Computed values

compound	space group	functional	remark	E_mix (ref. V₄Al₅ and Cr₄Al₅, both I4/mmm) [meV atom⁻¹]
V₂Cr₂Al₅	#71	PBEsol	doubtful: the cell and its end members may not have kept one structure	5.589